Simulation summary

According to r2SCAN meta-GGA, a neutral missing oxygen atom (site 1 of 3) in monoclinic Sr3IrO6 (P21/c, no. 14) (40-site supercell) (remark: not the ground state) has a maximum host-atom displacement Δr_max of 0.921 angstrom.
At the r2SCAN meta-GGA level, a neutral rhodium self-interstitial in trigonal Rb2KRhCl6 (P-3m1, no. 164) (30-site supercell) shows a maximum host-atom displacement Δr_max of 0.851 angstrom.
According to r2SCAN meta-GGA, a neutral H interstitial in Mg4Pt2Ag (R-3m) (28-atom cell) has a maximum host-atom displacement Δr_max of 0.082 angstrom.
At the r2SCAN meta-GGA level, a neutral yttrium self-interstitial in monoclinic Mg3Y2Si3N8 (Pm, no. 6) (32-site supercell) shows a maximum host-atom displacement Δr_max of 1.713 angstrom.
According to r2SCAN meta-GGA, neutral interstitial oxygen in trigonal In7AlN8 (P3m1, no. 156) (48-site supercell) has a maximum host-atom displacement Δr_max of 0.682 angstrom.
According to r2SCAN meta-GGA, a neutral H interstitial in BaOsCoO6 (P312) (27-atom cell) has a maximum host-atom displacement Δr_max of 0.237 angstrom.
At the r2SCAN meta-GGA level, a neutral missing gallium atom (site 2 of 4) in monoclinic Ga4N3As (Pm, no. 6) (32-site supercell) shows a maximum host-atom displacement Δr_max of 0.603 angstrom.
According to r2SCAN meta-GGA, neutral interstitial carbon in tetragonal La2Pd5P2 (P4/mmm, no. 123) (36-site supercell) has a maximum host-atom displacement Δr_max of 0.497 angstrom.
At the r2SCAN meta-GGA level, neutral interstitial nitrogen in monoclinic ZrV6Sn4 (C2/m, no. 12) (33-site supercell) shows a maximum host-atom displacement Δr_max of 0.066 angstrom.
At the r2SCAN meta-GGA level, neutral interstitial carbon in hexagonal Sr2NiCuAs2 (P-6m2, no. 187) (24-site supercell) shows a maximum host-atom displacement Δr_max of 0.733 angstrom.
According to r2SCAN meta-GGA, a neutral missing oxygen atom (site 2 of 4) in monoclinic Cu4In3GaO8 (P2/m, no. 10) (32-site supercell) has a maximum host-atom displacement Δr_max of 0.390 angstrom.
At the r2SCAN meta-GGA level, a neutral scandium self-interstitial in rhombohedral ScZr4Se8 (R-3m, no. 166) (26-site supercell) shows a maximum host-atom displacement Δr_max of 0.081 angstrom.
At the r2SCAN meta-GGA level, neutral interstitial helium in tetragonal Ta4CoSi (P4/mcc, no. 124) (24-site supercell) shows a maximum host-atom displacement Δr_max of 0.158 angstrom.
According to r2SCAN meta-GGA, neutral interstitial nitrogen in cubic VIr7 (Fm-3m, no. 225) (32-site supercell) has a maximum host-atom displacement Δr_max of 0.243 angstrom.
According to DFT (PBEsol), neutral interstitial boron in monoclinic Mn2CoPtNi8 (P2/m, no. 10) (24-site supercell) has a maximum host-atom displacement Δr_max of 0.201 angstrom.
At the rVV10 level, neutral interstitial lithium in triclinic TeBr4 (tellurium tetrabromide) (P-1, no. 2) (30-site supercell) shows a maximum host-atom displacement Δr_max of 0.460 angstrom.
According to r2SCAN meta-GGA, a neutral manganese self-interstitial in tetragonal MnPd5As (P4/mmm, no. 123) (28-site supercell) has a maximum host-atom displacement Δr_max of 0.071 angstrom.
At the HSE06 hybrid DFT level, a neutral F vacancy (site 1 of 4) in InNH5OF4 (P-1) (24-atom cell) shows a maximum host-atom displacement Δr_max of 0.304 angstrom.
According to r2SCAN meta-GGA, a neutral Cd interstitial in CdO (Pmmn) (24-atom cell) has a maximum host-atom displacement Δr_max of 1.137 angstrom.
According to r2SCAN+rVV10, neutral interstitial hydrogen in trigonal W2SeTe3 (P-3m1, no. 164) (48-site supercell) has a maximum host-atom displacement Δr_max of 0.085 angstrom.
According to r2SCAN meta-GGA, a neutral gallium self-interstitial in hexagonal Mg3Y3Au2Ga (P-62m, no. 189) (27-site supercell) has a maximum host-atom displacement Δr_max of 0.803 angstrom.
At the r2SCAN meta-GGA level, a neutral lanthanum self-interstitial in trigonal La3Te2S (P-3m1, no. 164) (24-site supercell) shows a maximum host-atom displacement Δr_max of 0.393 angstrom.
At the r2SCAN meta-GGA level, a neutral missing germanium atom (site 2 of 6) in triclinic Sn5Ge6Si5 (P1, no. 1) (32-site supercell) shows a maximum host-atom displacement Δr_max of 2.576 angstrom.
At the r2SCAN meta-GGA level, a neutral gallium self-interstitial in rhombohedral Mg2Pt3Ga2 (R-3m, no. 166) (28-site supercell) shows a maximum host-atom displacement Δr_max of 0.213 angstrom.
At the r2SCAN meta-GGA level, neutral antisite rubidium on the silver sublattice in monoclinic Cs3RbAg2P2 (Pm, no. 6) (32-site supercell) shows a maximum host-atom displacement Δr_max of 0.438 angstrom.
According to r2SCAN meta-GGA, a neutral B interstitial in Ni6SiS2 (I4mm) (36-atom cell) has a maximum host-atom displacement Δr_max of 1.113 angstrom.
According to rVV10, a neutral missing fluorine atom (site 1 of 6) in monoclinic CaSb2F12 (C2, no. 5) (45-site supercell) has a maximum host-atom displacement Δr_max of 0.328 angstrom.
At the r2SCAN meta-GGA level, a neutral nickel self-interstitial in monoclinic Ir3PtNi4Si8 (Pm, no. 6) (32-site supercell) (remark: doubtful: the result may have an error that comes from the set-up or the analysis) shows a maximum host-atom displacement Δr_max of 2.215 angstrom.